First-principles data

* Pb₃InZr₅ (No. 193): r2SCAN field gradient Vzz (In) 6.51 ×10²¹ V/m², field gradient's asymmetry (In) 0.00, quadrupole coupling size (In) 122 MHz, highest NQR line (In) 20.3 MHz, field gradient Vzz (Pb) -13.3 ×10²¹ V/m², field gradient's asymmetry (Pb) 0.73
* YLaGeCl₂ (No. 156): r2SCAN+rVV10 field gradient Vzz (La) 3.44 ×10²¹ V/m², field gradient's asymmetry (La) 0.00, quadrupole coupling size (La) 17.1 MHz, highest NQR line (La) 3.67 MHz, field gradient Vzz (Y) 2.74 ×10²¹ V/m², field gradient's asymmetry (Y) 0.00
* BaBiAs (P21/m): r2SCAN+rVV10 field gradient Vzz (Ba) 1.66 ×10²¹ V/m², field gradient's asymmetry (Ba) 0.73, quadrupole coupling size (Ba) 9.49 MHz, highest NQR line (Ba) 5.14 MHz, field gradient Vzz (Bi) -84.4 ×10²¹ V/m², field gradient's asymmetry (Bi) 0.05
* Mn₆O₁₁F (No. 5): r2SCAN+U field gradient Vzz (F) -11.4 ×10²¹ V/m², field gradient's asymmetry (F) 0.41
* Sr₂CoSe₃O₉ (No. 2): r2SCAN+U field gradient Vzz (Co) 8.54 ×10²¹ V/m², field gradient's asymmetry (Co) 0.69, quadrupole coupling size (Co) 86.8 MHz, highest NQR line (Co) 17.6 MHz
* PaNiBiO₆ (No. 149): r2SCAN+U field gradient Vzz (Bi) 6.59 ×10²¹ V/m², field gradient's asymmetry (Bi) 0.00, quadrupole coupling size (Bi) 67.3 MHz, highest NQR line (Bi) 11.2 MHz, field gradient Vzz (Ni) 0.172 ×10²¹ V/m², field gradient's asymmetry (Ni) 0.01
* SnCuAgSe₄ (No. 74): r2SCAN field gradient Vzz (Ag) -4.05 ×10²¹ V/m², field gradient's asymmetry (Ag) 0.67, field gradient Vzz (Cu) 2.79 ×10²¹ V/m², field gradient's asymmetry (Cu) 0.10, quadrupole coupling size (Cu) 14.8 MHz, highest NQR line (Cu) 7.43 MHz
* InZn₂AgSr (No. 44): r2SCAN field gradient Vzz (In) -6.08 ×10²¹ V/m², field gradient's asymmetry (In) 0.47, quadrupole coupling size (In) 113 MHz, highest NQR line (In) 18.6 MHz
* Zr2CoRh (Pmn21): r2SCAN field gradient Vzz (Co) 2.74 ×10²¹ V/m², field gradient's asymmetry (Co) 0.53, quadrupole coupling size (Co) 27.8 MHz, highest NQR line (Co) 5.79 MHz, field gradient Vzz (Rh) -6.08 ×10²¹ V/m², field gradient's asymmetry (Rh) 0.63
* Bi₂GaAu₄Sb (No. 10): r2SCAN field gradient Vzz (Ga) -4.00 ×10²¹ V/m², field gradient's asymmetry (Ga) 0.73, quadrupole coupling size (Ga) 16.5 MHz, highest NQR line (Ga) 8.96 MHz, field gradient Vzz (Sb) 6.24 ×10²¹ V/m², field gradient's asymmetry (Sb) 0.47
* Ag₂GeTe₃ (No. 44): r2SCAN+rVV10 field gradient Vzz (Ag) 1.77 ×10²¹ V/m², field gradient's asymmetry (Ag) 0.51, field gradient Vzz (Ge) 6.07 ×10²¹ V/m², field gradient's asymmetry (Ge) 0.97, quadrupole coupling size (Ge) 28.8 MHz, highest NQR line (Ge) 4.40 MHz
* NaFrCl₂ (No. 129): r2SCAN+rVV10 field gradient Vzz (Fr) 3.24 ×10²¹ V/m², field gradient's asymmetry (Fr) 0.00, field gradient Vzz (Na) 0.142 ×10²¹ V/m², field gradient's asymmetry (Na) 0.00, quadrupole coupling size (Na) 0.356 MHz, highest NQR line (Na) 0.178 MHz